Calculated properties

With r2SCAN+rVV10, we obtain for the reaction S-S + CH3OH → S-OCH3 + H-S of one molecule with one S-S bond in a-GeS2 (at one 2.06 Å bond picked as typical, with the attacked S bonded to 1 S and 1 Ge, and the leaving S to 2 S at an angle of 107° to the bond, with the molecule beside it, before it reacts) (remark: a learned potential made the glass) a distance between the attacked and leaving S atoms of 2.04 Å, a r(S_attacked–O_molecule) of 3.46 Å, an O(molecule)–H(transferred) distance of 0.97 Å and a d(S_leaving–H_transferred) of 5.18 Å.